Computed values

According to r2SCAN, hexagonal In2SrP2 in P6_3/mmc, #194 has a clamped-ion permittivity ε_∞ computed with the r2SCAN functional of 9.95.